Compound, Symmetry, Case, Theory, Remark, Result
Nb2WMoSe8, "P1, #1", -, r2SCAN+rVV10, -, density of states N(E) averaged over approximately E_F ± 0.4 eV 0.482 states/eV per atom
MgNi2Al, "Fm-3m, #225", "neutral nickel on the aluminum site (Ni_Al), 32-atom cell, from the pure elements", r²SCAN, -, E_f 1.78 eV
Zr2Se, "P6_3/mmc, #194", "(11-20) face, 6.9 Å film", HSE, -, density of states N(E) averaged over approximately E_F ± 0.2 eV 0.544 states/eV per atom
Mg5In, "C2, #5", "zinc substituting for magnesium (Zn_Mg) (site 5 of 5), 1 in 50", GGA-PBEsol, -, substitution energy 0.16 eV
ordered Pt3Ge1.5Si0.5, "Amm2, #38", -, PET-OMat-S (machine-learned potential), -, G_H 51.29 GPa; E_Hill 139.7 GPa; ν_H 0.361; longitudinal wave velocity of the polycrystalline aggregate 4.039 km s⁻¹; v_t (polycrystal) 1.882 km s⁻¹; elastic Debye temperature θ_D 249.1 K
Ba2Sr3Pd, "Immm, #71", "(100) face, 11.0 Å film", r²SCAN, -, mean nearest-neighbour distance 3.457 Å; geometric slab thickness excluding atomic radii 9.290 Å; minimum nearest-neighbour distance 2.958 Å
Fe9Al15O32, "C2/m, #12", "nitrogen substituting for oxygen (N_O) (site 11 of 12), 1 in 32", r²SCAN, not the ground state, a 10.07 Å; b-axis length 5.727 Å; c-axis lattice parameter 19.11 Å; ⟨d⟩ from the doped site to its 4 NNs 1.897 Å; ΔV/V (per-atom volumes) -0.037 %
GaAlPAs, "P3m1, #156", "(11-20) face, 7.8 Å film", HSE, -, surface energy per unit area 0.72 J/m2